{"formula": "a-SiO2 with an OH site density of 4.1 sites/nm²", "case": "MoO2Cl2 adsorbed on a full inhibitor layer of butylphosphonic acid (bound by BuPO3H2 + OH* → PC4H10O3* + H2O; 3.4 per nm²), less one molecule per cell,, 1.45 nm² periodic slab model", "xc": "HSE06-D3(BJ)//r2SCAN+rVV10", "remark": "not checked against measurements; one patch of a glass that a learned potential made; the slab has a lower form", "adsorption energy for molecular (undissociated) adsorption, negative if favourable [eV]": -1.42}
{"formula": "β-Si3N4(0001) with 6.0 OH and 6.0 NH per nm², carrying the product of O-H* + MoO2Br2 → O-MoO2Br* + HBr", "case": "H2 adsorbed, 1.50 nm² periodic slab model", "xc": "r2SCAN+rVV10", "remark": "not checked against measurements; the reference surface relaxed to a lower form; the slab has a lower form", "adsorption energy for molecular (undissociated) adsorption, negative if favourable [eV]": -0.08}
{"formula": "Co(0001) (clean surface)", "case": "MoO2Cl2 adsorbed on a full inhibitor layer of (dimethylamino)trimethylsilane (bound by SiMe3(NMe2) → SiC5H14N* + ½ H2; 2.0 per nm²), less one molecule per cell,, 1.47 nm² periodic slab model", "xc": "r2SCAN+rVV10", "remark": "not checked against measurements", "adsorption energy for molecular (undissociated) adsorption, negative if favourable [eV]": -2.83}
{"formula": "bare W(110)", "case": "tetrakis(tert-butoxo)hafnium adsorbed on a full inhibitor layer of ethanol (bound by EtOH → C2H5O* + ½ H2; 6.7 per nm²), 1.48 nm² cell", "xc": "r2SCAN+rVV10", "remark": "not checked against measurements", "adsorption energy for molecular (undissociated) adsorption, negative if favourable [eV]": -0.79}
{"formula": "Mo(110) (clean surface)", "case": "bis(ethylbenzene)molybdenum adsorbed on a full inhibitor layer of trimethoxy(propyl)silane (bound by Si(nPr)(OMe)3 → SiC5H13O2* + CH2O* + ½ H2; 2.0 per nm²), 1.54 nm² periodic slab model", "xc": "r2SCAN+rVV10", "remark": "not checked against measurements", "adsorption energy for molecular (undissociated) adsorption, negative if favourable [eV]": -0.85}
{"formula": "Si(100)(2×1) saturated with one OH/H pair per dimer (all OH on one side of the row)", "case": "Mo(CO)6 adsorbed, 1.18 nm² periodic slab model", "xc": "rev-vdW-DF2//r2SCAN+rVV10", "remark": "not checked against measurements", "adsorption energy for molecular (undissociated) adsorption, negative if favourable [eV]": -0.41}
{"formula": "amorphous Al2O3 with 7.2 OH per nm²", "case": "MoO2Br2 adsorbed on a full inhibitor layer of aniline (bound by aniline + OH* → C6H6N* + H2O; 4.5 per nm²), less one molecule per cell,, 1.11 nm² cell", "xc": "r2SCAN+rVV10", "remark": "not checked against measurements; one patch of a glass that a learned potential made; the slab has a lower form", "adsorption energy for molecular (undissociated) adsorption, negative if favourable [eV]": -0.73}
{"formula": "amorphous TiO2 with 4.1 OH per nm², carrying the product of O-H* + MoOF4 → O-MoOF3* + HF", "case": "H2 adsorbed, 1.46 nm² cell", "xc": "optB88-vdW//r2SCAN+rVV10", "remark": "not checked against measurements; one patch of a glass that a learned potential made; the reference surface relaxed to a lower form", "adsorption energy for molecular (undissociated) adsorption, negative if favourable [eV]": -0.13}
{"formula": "a-HfO2 with an OH site density of 6.7 sites/nm²", "case": "HfCl4 adsorbed on a full inhibitor layer of pyrrole (bound by pyrrole + OH* → C4H4N* + H2O; 3.3 per nm²), less one molecule per cell,, 1.19 nm² periodic slab model", "xc": "rev-vdW-DF2//r2SCAN+rVV10", "remark": "not checked against measurements; includes a rearrangement of the surface; one patch of a glass that a learned potential made", "adsorption energy for molecular (undissociated) adsorption, negative if favourable [eV]": -1.85}
{"formula": "amorphous WO3, OH coverage 4.1 nm⁻² (native WOx model)", "case": "MoO2Cl2 adsorbed on a full inhibitor layer of butanethiol (bound by BuSH + OH* → C4H9S* + H2O; 4.1 per nm²), less one molecule per cell,, 1.46 nm² periodic slab model", "xc": "optB88-vdW//r2SCAN+rVV10", "remark": "not checked against measurements; includes a rearrangement of the surface; one patch of a glass that a learned potential made", "adsorption energy for molecular (undissociated) adsorption, negative if favourable [eV]": -1.01}
{"formula": "Ru(0001) (clean surface)", "case": "HfCl4 adsorbed on a full inhibitor layer of CF3COOH (bound by CF3COOH → C2O2F3* + ½ H2; 6.3 per nm²), less one molecule per cell,, 1.57 nm² periodic slab model", "xc": "optB88-vdW//r2SCAN+rVV10", "remark": "not checked against measurements", "adsorption energy for molecular (undissociated) adsorption, negative if favourable [eV]": -0.43}
{"formula": "Cu(111) (clean surface)", "case": "bis(cyclopentadienyl)ruthenium adsorbed on a full inhibitor layer of pyridine (bound by pyridine → C5H4N* + ½ H2; 4.7 per nm²), 1.48 nm² periodic slab model", "xc": "rev-vdW-DF2//r2SCAN+rVV10", "remark": "not checked against measurements", "adsorption energy for molecular (undissociated) adsorption, negative if favourable [eV]": -0.52}